Computed values

A neutral N monovacancy (site 2 of 5) in hexagonal Sc5Al3N8 (No. 187) (48-atom supercell) was studied in TPSS, where its computed widest gap near the Fermi level equals 0.904 eV and its computed gap between filled and empty levels equals 0.000 eV.

Within DFT-LDA, the (010) surface of RbKRe4As4 (C2/m) (4.0 Å film) is found to have a work function of 4.33 eV.

Within GGA-PBE, HfWO4 (P-1) is found to have a lattice constant a of 5.013 Å, a lattice constant b of 5.138 Å and a lattice constant c of 5.363 Å.

Within GGA-PBE, trigonal InGaP2(11-20) (No. 156) (6.1 Å thick film) is found to have a surface energy of 0.57 J/m².

Al7InN8 (P3m1) was studied in PET-OMat-S (machine-learned potential), where its volume equals 11.2 Å³ per atom.

Within GGA-PBE, orthorhombic Li2AgSb (No. 63) is found to have a bulk modulus of 32 GPa.

Within DFT-LDA, a freestanding sheet of monoclinic SnGeSb4Se8 (No. 12) (number of layers: 1) (remark: doubtful: it includes the strain energy of another functional's geometry) is found to have a formation energy of -0.21 eV per atom.

Within PET-OMat-S (machine-learned potential), a freestanding sheet of 3R-niobium disulfide (No. 160) (number of layers: 1) (remark: doubtful: it includes the strain energy of another functional's geometry) is found to have a formation energy of -1.02 eV per atom.

Within GGA-PBE, a slab cut parallel to the (010) plane of PtNiGe2 (roughly 11 angstroms thick, using the ordered phase's crystallographic axes, outermost germanium atoms replaced by silicon) is found to have a mean distance to the nearest neighbour of 2.414 Å, a height between the outermost atoms of 9.855 Å and a distance from a replaced site to the nearest atom of the rest of the film of 2.307 Å.

Within HSE06@PBE, hexagonal NaSnP(11-20) (No. 186) (5.8 Å thick film) is found to have an ionization energy of 4.56 eV.

Within GGA-PBEsol, a neutral Ge monovacancy in rhombohedral Ge3Si3N8 (No. 146) (28-atom supercell) is found to have a net spin moment of the cell of 3.999 μB and a largest spin moment on one atom of 0.499 μB.

The (001) surface plane of naquite (iron monosilicide) (8.8 Å thick film) was studied in GGA-PBEsol (remark: doubtful), where its work function equals 4.56 eV.

Within PET-OMAD-S (machine-learned potential), Mo-site Bi in hexagonal TiMoSe4 (No. 187) (1 out of 4) (remark: doubtful: it includes the strain energy of another functional's geometry) is found to have a substitution energy of 4.15 eV.

Ruddlesden-Popper Sr2MnO4 was studied in GGA-PBE (remark: not the ground state), where its magnetic moment equals 0.43 μB per atom.

cubic platinum disulfide(110) (No. 205) (10.3 Å thick film) was studied in GGA-PBE, where its work function equals 5.51 eV.

Within PBE+D3(BJ), BiSbS2I2 (Pmn21) (remark: doubtful) is found to have a hole mass (harmonic mean over directions) of 0.557 m_e.

hexagonal InGaAlAs3 (No. 186) was studied in r²SCAN, where its formation energy equals -0.45 eV per atom.

Within GGA-PBEsol, rutile tin dioxide(100) (No. 136) (9.7 Å thick film) is found to have a computed smallest direct gap of 1.411 eV. Experimentally, bulk SnO2 (rutile, P42/mnm) has a band gap of 3.7 eV (0 K).

Within HSE, a freestanding sheet of monoclinic SnPtS4 (No. 10) (number of layers: 1) is found to have an ionization energy of 6.76 eV.

Within GGA-PBE, a neutral O monovacancy in orthorhombic NaInOS (No. 25) (32-atom supercell) is found to have a mean outward shift of the defect site's first shell of neighbours of 0.082 Å and a largest shift of a host atom of 0.324 Å.

Within GGA-PBE, monoclinic GeSi5P8 (No. 6) is found to have a computed band gap of 0.00 eV.

Within PBE0, Sn-site Bi in hexagonal SnSiC2 (No. 186) (25% Bi doping) (remark: doubtful) is found to have a computed widest gap near the Fermi level of 1.589 eV.

Within GGA-PBE, In4PAs3 (Pmm2) is found to have a computed gap between filled and empty levels of 0.000 eV.

Within HSE06@PBE, monoclinic Cd6S5Se (No. 8) is found to have a computed widest gap near the Fermi level of 1.926 eV and a computed gap between filled and empty levels of 1.926 eV.